crystal, symmetry, functional, remark, energy of formation [eV per atom]
orthorhombic HfW3S4O4, "Cmmm, #65", LDA, doubtful: it includes the strain energy of another functional's geometry, -1.6
tetragonal YbZrS2F2, "P4mm, #99", GGA-PBEsol, -, -2.8